Q: What does PBE give for TaWSi<sub>2</sub>C<sub>4</sub> (P3m1, no. 156) (-2.4% biaxial strain in (0001), no Poisson relaxation)?
A: The density of states within about 0.2 eV of the Fermi level is 0.420 states/eV per atom, the energy relative to the unstrained cell is 22.09 meV/atom and the mean in-plane stress, positive in tension is -12.63 GPa.

Q: What does r2SCAN give for CdRuP<sub>2</sub> (R3m, no. 160) (remark: doubtful: the average over energy may be far from the value at the Fermi level itself, and can even change the other way)?
A: The density of states within about 0.2 eV of the Fermi level is 0.780 states/eV per atom.

Task: estimate the GFN1-xTB (tight binding) result for NbPtS<sub>4</sub> (P2/m, no. 10) (0.5 GPa).
Answer: density of states within about 0.2 eV of the Fermi level 0.894 states/eV per atom

Q: What does PBE give for NiAs-type TiAs (P6<sub>3</sub>/mmc, no. 194) (initial structure: NiAs type)?
A: The density of states within about 0.2 eV of the Fermi level is 0.827 states/eV per atom, the mean Fermi velocity is 2.911 10⁵ m/s, the shear modulus (Hill average) is 64.01 GPa, the Young's modulus (Hill average) is 162.2 GPa, the elastic constant C11 is 164.1 GPa and the elastic constant C12 is 64.61 GPa.

Q: What does PBE+D3 give for CdSnS<sub>3</sub> (R3m, no. 160) (+3% strain along the [1-100] axis, no transverse cell relaxation)?
A: The density of states within about 0.2 eV of the Fermi level is 0.209 states/eV per atom.

Task: estimate the PBE result for In2PbHfO4 (P-3m1).
Answer: density of states within about 0.2 eV of the Fermi level 0.266 states/eV per atom

Q: What does PW91 give for Co<sub>2</sub>AgCu<sub>2</sub> (R-3m, no. 166) (+1.2% (0001) biaxial strain)?
A: The density of states within about 0.2 eV of the Fermi level is 0.571 states/eV per atom, the spin polarisation near the Fermi level is -47.89 % and the largest spin moment on one atom is 1.700 μB.

Task: estimate the PBEsol result for Ca2TiRuO6 (P4/mmm).
Answer: density of states within about 0.2 eV of the Fermi level 0.315 states/eV per atom